AuPd2Pt [R-3m, rhombohedral]; r²SCAN; bulk modulus K 193 GPa
SrPt(PO4)2 [C2/c]; r²SCAN; bulk modulus K 82 GPa
Mg4Pt5Ta [P4/mmm, tetragonal]; r²SCAN; bulk modulus K 152 GPa
C2H6ClCuN7 [P21/c, monoclinic]; r2SCAN+rVV10; bulk modulus K 17 GPa
CMnSi2WY2 [Cm, monoclinic]; r²SCAN; bulk modulus K 120 GPa
Rb4S13Tc6 [C2/c, monoclinic]; r²SCAN; bulk modulus K 28 GPa
CaGa2O4 [Pbcm, orthorhombic]; r²SCAN; bulk modulus K 86 GPa
pyroxene CaGe2O6Zn; r²SCAN; bulk modulus K 108 GPa
Te3W [P21/c, monoclinic]; r2SCAN+rVV10; bulk modulus K 40 GPa
Ca6PdIn5 [Immm]; r²SCAN; bulk modulus K 41 GPa
C5H8N2O [P-1]; r2SCAN+rVV10; bulk modulus K 14 GPa
GaMn4Se8 [F-43m, cubic]; r²SCAN; bulk modulus K 51 GPa
NiY6Zn5 [Cmmm, orthorhombic]; r²SCAN; bulk modulus K 68 GPa
Bi5Ca2Sn [Cmmm, orthorhombic]; r2SCAN+rVV10; bulk modulus K 51 GPa
MgCr2Te4 [Fd-3m]; r2SCAN+rVV10; bulk modulus K 55 GPa
InNbNi [F-43m, cubic]; r²SCAN; bulk modulus K 150 GPa
Ge6Mg4Rh7 [Im-3m, cubic]; r²SCAN; bulk modulus K 146 GPa
η-CNi3W3; r²SCAN; bulk modulus K 308 GPa
Fe3Ni2Pd [Cmmm]; r²SCAN; bulk modulus K 188 GPa
NiO8P2V [P21/m, monoclinic]; r2SCAN+U; bulk modulus K 73 GPa
ScPt5Al [P4/mmm]; r²SCAN; bulk modulus K 198 GPa
MnTa5W4 [P4/mmm, tetragonal]; r²SCAN; bulk modulus K 256 GPa
CoRu3Sc4 [I4/mmm, tetragonal]; r²SCAN; bulk modulus K 131 GPa
Br3Rh [C2/m, monoclinic]; r2SCAN+rVV10; bulk modulus K 26 GPa
Ba3Nb2O9Sr [P63/m, hexagonal]; r²SCAN; bulk modulus K 90 GPa
CaFe4(PO4)4 [P1]; r2SCAN+U; bulk modulus K 15 GPa
LaYbS3 [Cmcm]; r²SCAN; bulk modulus K 73 GPa
Sc2AgIn [P4/mmm]; r²SCAN; bulk modulus K 80 GPa
Hf4PS5 [C2/m, monoclinic]; r²SCAN; bulk modulus K 83 GPa
Ba2NO3P [Pnma, orthorhombic]; r²SCAN; bulk modulus K 80 GPa
RuSiP3O11 [R-3c]; r²SCAN; bulk modulus K 59 GPa
H-type La2O7Si2; r²SCAN; bulk modulus K 89 GPa